Calculated properties

Formula; Space group; Case; Functional; Remark; Result
gaseous NF3⁻; -; doublet, much stretched, anion of: nitrogen trifluoride; ωB97X-D3(BJ); -; E_ZPE 0.189 eV
the gas-phase ion-pair formation e⁻ + NiO(OH) → NiO⁺ + OH⁻ + e⁻; -; -; B2GP-PLYP-D3(BJ)//ωB97X-D3(BJ); not checked against measurements; thermodynamic threshold (T = 0 K) 10.42 eV
T-phase (P42/nmc) ZrO2 (001) film with 8 layers of metal ions and vacuum on both sides; -; indexed on a 3.6 × 3.6 × 5.2 Å cell, in-plane lattice relaxed, with areas as cut, bare; r2SCAN+rVV10; "not checked against measurements; the film left that phase as it relaxed, and what it became depends on the search"; "average surface M–O_2c bond length 1.99 Å; mean net Bader charge of surface O coordinated to 2 metal atoms -1.25 e; average surface M–O_4c bond length 2.23 Å; mean net Bader charge of surface O coordinated to 4 metal atoms -1.37 e"
Ge-substituted ZrO2 in the antipolar orthorhombic Pbca structure (6.25% of cation sites) with uncompensated vacancies on 1.56% of the O sublattice; -; stress-free, one quasi-random Zr30Ge2O63 cell; DFT-PBEsol; not checked against measurements; relative energy (polar Pca2_1 phase = 0) -4.0 meV per formula unit
SiO2(0001) (α-quartz, 9.7 geminal silanols/nm²); -; "surface O atom (bonded to H and Si, and to Al of the adsorbate; donating an H bond to O; 0.1 Å below the adsorbate-free surface's top heavy atom) beside intact adsorbed AlMe3, coverage 0.70 per nm²"; r2SCAN ΔSCF on r2SCAN+rVV10 geometries; its lab check passed, but had no case like this; "O 1s XPS binding energy referred to the vacuum level of the surface before adsorption and calibrated to a single measured peak 538.80 eV; ΔE_B(O 1s) relative to the substrate line 0.80 eV; O 1s XPS shift due to initial-state effects, measured from the substrate's own peak 0.66 eV; final-state component of the O 1s CLS (referenced to the substrate line) 0.14 eV"
amorphous-SiO2/β-Ga2O3(001) stack; -; model's 24 Ga atoms bonded to six O in the β-Ga2O3 in a stack; PBEsol on HSE06 geometries; "atoms' shifts narrowly missed their lab check; one small model of the interface"; "mean initial-state Ga 2p binding-energy shift (relative to the mean line inside the β-Ga2O3) -0.05 eV; lowest initial-state Ga 2p binding-energy shift (relative to the mean line inside the β-Ga2O3) -0.99 eV; highest initial-state Ga 2p binding-energy shift (relative to the mean line inside the β-Ga2O3) 0.67 eV"
cubic NTi; Fm-3m, no. 225; in biaxial tension in (100), equal strains in the plane, free along its normal; DFT (r2SCAN); past the first instability in r2SCAN; "tension-positive in-plane direct stress along [010] at the highest stress reached 40.4 GPa; tension-positive in-plane direct stress at right angles to [010] at the highest stress reached 40.4 GPa; minimum Ti–N distance at maximum stress among atoms that are neighbors in the unstrained crystal 2 Å; length of the longest original Ti–N bond at the stress maximum 2.45 Å"
gas-phase dissociation SiF3(OiPr)⁻ → SiF2(OiPr) + F⁻; -; -; ωB97M-V//ωB97X-D3(BJ); "not checked against measurements; the ion is at best metastable; a dipole-bound anion wouldn't show in this basis"; 0 K dissociation energy 3.01 eV
a 4-atom In cluster on bare GaN(10-10); -; lowest heaped or upright form; r2SCAN+rVV10; -; "min. d(In–In), intracluster 2.95 Å; minimum distance to surface N atoms 2.30 Å; overall charge state of the cluster from Bader charge analysis 1.07 e; Hirshfeld net spin population N↑ − N↓ of the cluster 0.0 Bohr magnetons; cluster–substrate binding energy excluding the relaxation of the detached cluster (positive = bound) 4.85 eV"
amorphous indium zinc oxide with an atomic In:Zn ratio of 1:3; -; O atom (neighbours Zn at 1.96 Å (which has 4 O), Zn at 1.98 Å (4 O), In at 2.06 Å (5 O), Zn at 2.34 Å (5 O)), defect-free, quenched sample 4; LAK ΔSCF on r2SCAN geometries; "not checked against measurements; a learned potential made the glass"; ΔBE(O 1s) relative to the O mean in the defect-free film -0.03 eV
amorphous In-Ga-Zn oxide (In:Ga:Zn = 1:3:6); -; "Zn atom (neighbours O at 1.86, 1.91 and 1.92 Å; nearest metal Zn at 2.98 Å; 2.32 Å from the defect) at an O vacancy (charge +1; the missing O was bonded to 1 In, 1 Ga and 2 Zn; nearest metals Ga at 1.9 Å, Zn at 2.0 Å, Zn at 2.3 Å, In at 2.8 Å and Ga at 3.5 Å)"; LAK on r2SCAN geometries; "a learned potential made the glass; this form is never the stable one in HSE06"; "s-channel spin population in the atom's projector augmented-wave sphere -0.003 electrons; p-electron spin moment of the atom within its PAW sphere 0.002 electrons; d contribution to the atomic spin moment inside the PAW sphere 0.010 electrons"
gaseous c-C4H2F4; -; name: 3,3,4,4-tetrafluorocyclobutene; ωB97X-D3(BJ); -; E_ZPE 1.532 eV